Computed values

r²SCAN gives an O atom (bonded to 1 In and 3 Zn; 3.56 Å from the defect) at interstitial H (charge -1; as a hydroxyl; nearest metals Ga at 2.4 Å, Zn at 2.5 Å, Ga at 2.5 Å, Zn at 2.7 Å and Zn at 2.8 Å) in amorphous InGaZnO4 (cooled at 3 K/ps) (remark: not checked against measurements; a learned potential made the glass; it may ionize in a larger cell; metals trap two of the electrons, and in HSE06 such forms are almost never as stable as charge +1; includes a lasting rearrangement of the glass; without the cell's charged background, about 0.2 eV higher per unit of positive charge; with the core hole its sign may differ) an initial-state O 1s binding-energy shift (relative to its element's mean in the defect-free film) of -0.12 eV and an initial-state O 1s binding-energy shift (relative to the same atom without the defect) of -0.15 eV.